Calculated properties

SCAN0 predicts that a neutral As self-interstitial in K3NaCu2As2 [No. 6] (calculated in a cell of 32 atoms) has a net spin magnetic moment per cell of 1 Bohr magnetons and a largest single-site spin moment (m_max) of 0.176 Bohr magnetons. DD-r2SCANH gives Sb incorporated on the Se sublattice (site 4 of 5) in WMo3S3Se5 [No. 6] (sublattice concentration 1/10) (remark: doubtful) a net spin magnetic moment per cell of 0.250 Bohr magnetons and a largest single-site spin moment (m_max) of 0.076 Bohr magnetons. GGA-PBEsol gives a neutral S-site vacancy in Cs2CoS2F [No. 164] (calculated in a cell of 24 atoms) (remark: doubtful: the moment doesn't fit the electron count, so bands are partly filled on this k-mesh) a net spin magnetic moment per cell of 0.999 Bohr magnetons and a largest single-site spin moment (m_max) of 0.280 Bohr magnetons. r2SCAN+D3(BJ)-ATM predicts that S incorporated on the O sublattice in Ca4IrO6 [No. 167] (sublattice concentration 1/24) has a net spin magnetic moment per cell of 4 Bohr magnetons and a largest single-site spin moment (m_max) of 0.529 Bohr magnetons. mBEEF gives Br incorporated on the Se sublattice in Cs4KCuO2Se [No. 123] (sublattice concentration 1/4) (remark: doubtful: the moment doesn't fit the electron count, so bands are partly filled on this k-mesh) a net spin magnetic moment per cell of 0.752 Bohr magnetons and a largest single-site spin moment (m_max) of 0.006 Bohr magnetons. r2SCAN+D3(BJ)-ATM predicts that a neutral P vacancy in RbNaCuP [P21/m] (32-atom cell) has a net spin magnetic moment per cell of 0.987 Bohr magnetons. GAM gives neutral antisite Sb on the Fe sublattice in Ca2FeSbO6 [No. 14] (calculated in a cell of 40 atoms) (remark: not the ground state) a net spin magnetic moment per cell of 13 Bohr magnetons and a largest single-site spin moment (m_max) of 3.777 Bohr magnetons. r²SCAN gives Se incorporated on the F sublattice in KBrF4 [No. 140] (sublattice concentration 1/16) a net spin magnetic moment per cell of 1 Bohr magnetons and a largest single-site spin moment (m_max) of 0.512 Bohr magnetons. HSE03 predicts that Bi incorporated on the Te sublattice (site 1 of 3) in Cd4Hg4S5Te3 [No. 6] (sublattice concentration 1/6) (remark: doubtful) has a net spin magnetic moment per cell of 0.500 Bohr magnetons and a largest single-site spin moment (m_max) of 0.139 Bohr magnetons. HSEsol predicts that Fe incorporated on the Mo sublattice (next to 1 S, 2 Se and 3 Te) in Mo3S2SeTe3 [No. 8] (sublattice concentration 1/15) has a net spin magnetic moment per cell of 2 Bohr magnetons and a largest single-site spin moment (m_max) of 2.981 Bohr magnetons. AM05 gives Te substituting for I in Sr4AuN2I [R-3m] (1 in 4) (remark: doubtful: the moment doesn't fit the electron count, so bands are partly filled on this k-mesh) a net spin magnetic moment per cell of 0.556 Bohr magnetons and a largest single-site spin moment (m_max) of 0.095 Bohr magnetons. GGA-PBEsol predicts that Sb substituting for W in Ba3W2O9 [R-3c] (1 in 4) has a net spin magnetic moment per cell of 0.984 Bohr magnetons and a largest single-site spin moment (m_max) of 0.105 Bohr magnetons. r²SCAN predicts that Ta substituting for La in rhombohedral LaGaO3 [R-3c] (1 in 8) has a net spin magnetic moment per cell of 2 Bohr magnetons. r2SCAN+D4 predicts that a neutral As interstitial in In7GaAs5Sb3 [R3m] (48-atom cell) (remark: doubtful) has a net spin magnetic moment per cell of 0.108 Bohr magnetons and a largest single-site spin moment (m_max) of 0.034 Bohr magnetons. HSE predicts that Sb incorporated on the Se sublattice in Mg3HgSe4 [No. 215] (sublattice concentration 1/16) has a net spin magnetic moment per cell of 1 Bohr magnetons and a largest single-site spin moment (m_max) of 0.304 Bohr magnetons. DFT-LDA predicts that a neutral Hf vacancy (next to 6 Se) in Hf3Zr2S6Se4 [P3m1] (45-atom cell) (remark: doubtful: the moment doesn't fit the electron count, so bands are partly filled on this k-mesh) has a net spin magnetic moment per cell of 1.017 Bohr magnetons and a largest single-site spin moment (m_max) of 0.153 Bohr magnetons. DD-r2SCANH predicts that S substituting for Br (site 2 of 2) in Cs5HBr4 [Fmmm] (1 in 12) (remark: doubtful) has a net spin magnetic moment per cell of 1 Bohr magnetons. LAK gives Br incorporated on the Mg sublattice in pyrite-type MgO2 (sublattice concentration 1/8) a net spin magnetic moment per cell of 3 Bohr magnetons and a largest single-site spin moment (m_max) of 1.173 Bohr magnetons. EV93 predicts that a neutral I vacancy (site 1 of 2) in NaYIn2I6 [R3] (30-atom cell) has a net spin magnetic moment per cell of 1.012 Bohr magnetons and a largest single-site spin moment (m_max) of 0.175 Bohr magnetons. GGA-PBEsol gives Eu incorporated on the La sublattice (site 1 of 2) in triclinic La2W2O9 (sublattice concentration 1/4) a net spin magnetic moment per cell of 6 Bohr magnetons and a largest single-site spin moment (m_max) of 6.088 Bohr magnetons. WC gives Ir incorporated on the Ta sublattice in Li7TaO6 [No. 146] (sublattice concentration 1/4) a net spin magnetic moment per cell of 2 Bohr magnetons and a largest single-site spin moment (m_max) of 0.831 Bohr magnetons. r2SCAN+D3(BJ) predicts that Sn incorporated on the In sublattice (site 4 of 4) in In4Se3S [No. 25] (sublattice concentration 1/16) (remark: doubtful: the moment doesn't fit the electron count, so bands are partly filled on this k-mesh) has a net spin magnetic moment per cell of 0.778 Bohr magnetons and a largest single-site spin moment (m_max) of 0.102 Bohr magnetons. r2SCAN-L predicts that a neutral O vacancy (next to 1 Ca and 5 Mg) in CaMg6VO8 [P4/mmm] (32-atom cell) has a net spin magnetic moment per cell of 6 Bohr magnetons and a largest single-site spin moment (m_max) of 2.560 Bohr magnetons. DFT-LDA gives Ge incorporated on the In sublattice (site 3 of 6) in In6GaP3As4 [No. 160] (5.56% Ge-doped) (remark: doubtful) a net spin magnetic moment per cell of 0.001 Bohr magnetons and a largest single-site spin moment (m_max) of 0.000 Bohr magnetons.